{"formula": "Ag5Pd3Al", "sg": "No. 44", "case": "-1.2% biaxial strain in the (010) plane", "xc": "CHGNet 0.3.0 (machine-learned potential)", "volume [Å³/atom]": 16.6}